Calculated properties

Crystal & Space group & System & Theory & Defect formation energy [eV] \\
\hline
Na2AgPbCl6 & R3 & neutral Cl vacancy (site 2 of 2), 30-atom cell, from the pure elements & PBEsol & 0.77 \\